When rhombohedral double perovskite Ba₂BiSbO₆ is calculated with DFT-HSE06, the calculated smallest direct gap is 3.98 eV.
When Al5Ge3 (Pmma) is calculated with DFT-r2SCAN, the modulus of rigidity is 41 GPa and the tensile modulus is 105 GPa.